First-principles data

- Sb2AsTe2 (C2/m): r2SCAN+D3(BJ) density of states within about 0.4 eV of the Fermi level 0.197 states/eV per atom